1. hydroxylated (101) surface of α-cristobalite SiO$_2$, 4.9 OH nm⁻², all single silanols, reaction O-Hf(NEt2)3* + H2S → O-Hf(NEt2)2(SH)* + HNEt2 (co-reactant's ligand exchange; following O-H* + Hf(NEt2)4 → O-Hf(NEt2)3* + HNEt2; the grafted Hf is bonded to one O and one OH of the surface), 1.63 nm² cell: r²SCAN+rVV10 d_Hf-S (new bond, final state) 2.46 Å
2. a-HfO$_2$ with a surface OH coverage of 6.7 per nm², reaction OH* + BuSH → SBu* + H2O (BuSH = butanethiol), 1.19 nm² cell: r²SCAN+rVV10 (remark: one patch of a glass that a learned potential made) r(Hf–S) for the bond formed, product structure 2.63 Å